Calculated properties

Crystal & Space group & Theory & Remark & Enthalpy of mixing ΔH_mix from the C2/m end members Al4GeO8 and Sc4GeO8 [meV atom⁻¹] \\
\hline
Sc2Al2GeO8 & C2/m & HSE06 & doubtful: it includes the strain energy of another functional's geometry & 73.59 \\